Calculated properties

Formula	Space group	Functional	Average Se nearest-neighbor distance [Å]
ordered BaSe0.5S1.5	P1, triclinic	GGA-PBEsol	2.287
NiC2N2Se2	C2/m, monoclinic	r²SCAN+rVV10	1.798